At the HSE06 + Boltzmann transport with a constant mean free path level, Li2ZnSi (space group P63/mmc) (r2SCAN structure) (remark: the same calculation in r2SCAN missed its lab check; so anisotropic that a polycrystal's value can lie far from the mean) shows an apparent Hall density at T = 295 K based on the magnitude of the average RH of 0.956 ×10²² cm⁻³ and a Hall mobility per nm of mean free path at 295 K of 1.34 cm² V⁻¹ s⁻¹.

At the DFT-r2SCAN level, an N dangling bond (backed by two Ga and one Al) near the interface of Si₃N₄ on the polar faces of Al₀.₂₅Ga₀.₇₅N (1.0 Å into the Al0.25Ga0.75N from interface 2, the N face, (000-1), of Al0.25Ga0.75N against Si3N4, total charge 0, reaction: N• + H2 → N-H + H) (remark: one path at one site in one model; the bonds that change differ from those named; the released atom ends up bonded, not free; an end point may not be fully relaxed; more than one step, with one saddle converged; the path dips below its start; not checked against measurements) shows a forward reaction barrier of 0.32 eV.

At the a collision-limit estimate on ωB97M-V//PBE0-D3(BJ) level, the gas-phase reaction [Cu(iPr-fmd)]2 → 2 Cu(iPr-fmd) (iPr-fmd: N,N'-diisopropylformamidinato) (remark: not checked against measurements; the functionals disagree widely) shows a log10 of an upper bound on the high-pressure rate constant in s⁻¹ at 200 °C of -27.6, a log10 of an upper bound on the high-pressure rate constant in s⁻¹ at 300 °C of -19.2 and a log10 of an upper bound on the high-pressure rate constant in s⁻¹ at 400 °C of -13.3.

According to DFT-r2SCAN, wurtzite GaN in which Zn replaces 6.25% of the cations and 2.08% of the N sites are left vacant for charge compensation (stress-free, one quasi-random Ga45Zn3N47 cell) (remark: not checked against measurements) has a square of the thickness-mode electromechanical coupling factor kt of 1.6 %.

According to transition-state theory on r2SCAN+rVV10, the reaction Hf(NEtMe)4 → Hf(NEtMe)3* + NEtMe* (Hf(NEtMe)4 = tetrakis(ethylmethylamido)hafnium) at a full inhibitor layer of butylphosphonic acid (bound by BuPO3H2 → PC4H10O3* + ½ H2; 5.7 per nm²), less one molecule per cell, on clean ruthenium (0001) surface (1.57 nm² cell, gas at 10 Pa) (remark: not checked against measurements; a surface atom is drawn up, over an unknown barrier; from a constrained structure, not a true saddle; the final products' energy is unknown; the reference layer relaxed to a lower form; with estimated vibrations) has a log10 of the net rate per site in s⁻¹ at 150 °C, ignoring competing reactions of -78.3, a log10 of the net rate per site in s⁻¹ at 250 °C, ignoring competing reactions of -64.7 and a log10 of the net rate per site in s⁻¹ at 350 °C, ignoring competing reactions of -55.4.

According to HSE06 on r2SCAN geometries, an O atom (bonded to 1 In and 2 Ga; 2.45 Å from the defect) at interstitial H (charge -1; as H on metal; nearest metals Zn at 1.6 Å, Ga at 1.9 Å, Zn at 2.3 Å, Ga at 2.8 Å and Ga at 3.0 Å) in amorphous In-Ga-Zn oxide (In:Ga:Zn = 2:3:1) (remark: such values missed their lab check; a learned potential made the glass; usually not the lowest form at this charge) has a nuclear quadrupole coupling constant C_Q of ¹⁷O of 5.73 MHz.

At the r2SCAN-D4/SMD//B3LYP-D4 with no outer waters and a literature proton hydration energy level, the aqueous half-reaction [SnCl3(OH)(H2O)2] + 2 e⁻ ⇌ [SnCl3(OH)]²⁻ + 2 H2O (remark: the same calculation in ωB97M-V/SMD missed its lab check; the method's mean absolute error on like measurements is 0.26 V) shows a standard electrode potential relative to the standard hydrogen electrode (SHE) of -0.08 V.

At the PBE0-D3(BJ)//ωB97X-D3(BJ) level, the reaction MoSF₂(g) → MoF₂(g) + S(g) (remark: not checked against measurements) shows a bond dissociation energy at 0 K of 4.58 eV.